Calculated properties

orthorhombic Sc₃TiN₄ in Cmmm, oxygen replacing nitrogen (O_N) (next to 5 Sc and 1 Ti), 1 in 16 by r²SCAN+D3(BJ) → density of electronic states g(E) within roughly 0.4 eV on either side of the Fermi level 0.212 states/eV per atom
Ba2Zn6In in P-3m1 by SCAN+rVV10 (remark: doubtful: it includes the strain energy of another functional's geometry) → formation energy -0.21 eV atom⁻¹
cubic Pd₂NiZn in Fm-3m, platinum replacing palladium (Pt_Pd), 1 in 16 by DFT-r2SCAN (remark: doubtful: the cells may be in different spin or electronic states, so their differences needn't come from the stated change) → a-axis lattice constant 5.992 angstrom, relative change in volume per atom 0.505 %
monoclinic Pb₂HgO₂Cl₂ (110) surface in C2/m, 11.0 Å film by DFT-HSE06 → calculated lowest direct band-gap energy E_dir 3.868 eV